| crystal | symmetry | system | theory | remark | result |
|---|---|---|---|---|---|
| ordered Zr0.5Ti0.5Ta2Mo3 | C2/m | pressure: 5 GPa | LDA | - | DOS near EF (about ±0.4 eV) 0.980 states/eV per atom |
| Ti2CuAl3 | R-3m | (11-20) biaxial strain, ε = +0.75% | PBEsol+SOC | - | DOS near EF (about ±0.2 eV) 0.967 states/eV per atom; maximum atom-resolved spin moment 0.192 Bohr magnetons; maximum magnitude of the site-projected orbital moment 0.003 Bohr magnetons |
| AgGaSe2O8 | C2/m | - | PET-MAD-S 1.6 (machine-learned potential) | - | B0 52 GPa |
| Sr2Fe2OSe2F2 | I4/mmm | at 4 GPa | MACE-MPA-0 (machine-learned potential) | - | softest optical mode frequency at q = 0 (negative if unstable) 23.63 cm^-1 |
| Li4SrN2 | I4_1/amd | - | vdW-DF2 | - | hole effective mass mh* harmonically averaged over directions 3.531 m_e |
| ZrTiS4 | Imma | - | r2SCAN | - | Hill-averaged shear modulus GH 32.14 GPa; Hill Young's modulus EH 79.16 GPa; maximum zone-centre vibrational frequency of the computational cell 359.3 cm^-1; alloy formation enthalpy from the Fd-3m parent compounds TiS2 and ZrS2 13.94 meV per atom; Voigt-Reuss-Hill Poisson ratio ν_VRH 0.231; longitudinal sound velocity vl (polycrystalline) 5.204 km/s |
| LaTiGaGe2 | I-4m2 | - | PBEsol | - | B0 91 GPa |
| Ni6SnPb | Cmmm | - | HISS+SOC | - | volume 12.6 Å^3/atom |
| Zn3SSe2 | Immm | - | PBEsol | - | enthalpy of formation -0.45 eV/atom |
| Pd3Cu5 | Cmmm | ε = +2.4% along [001], all other strain components zero | MEAM (force field) | without LO-TO splitting | top zone-centre optical mode 193 cm^-1 |
| Cd2Ge | Fm-3m | - | PET-MAD-S 1.6 (machine-learned potential) | - | volume 23.1 Å^3/atom |
| ScRhCuSi | F-43m | same cell size and shape as ScRhCuAl | LAK | - | DOS near EF (about ±0.2 eV) 0.524 states/eV per atom; Fermi velocity averaged over the Fermi surface 4.445 10⁵ m/s |
| La3ZnN3 | P4/mmm | - | PBEsol | - | volume 17.6 Å^3/atom |
| AgCu3Ga2 | P3m1 | - | LDA | doubtful: it includes the strain energy of another functional's geometry | enthalpy of formation 0.04 eV/atom |
| HfTiCN | P-6m2 | - | PBEsol | - | volume 10.8 Å^3/atom |
| PdCuZn | I4mm | same cell size and shape as PdAuZn | r2SCAN-L | - | DOS near EF (about ±0.2 eV) 0.361 states/eV per atom; Fermi velocity averaged over the Fermi surface 7.273 10⁵ m/s |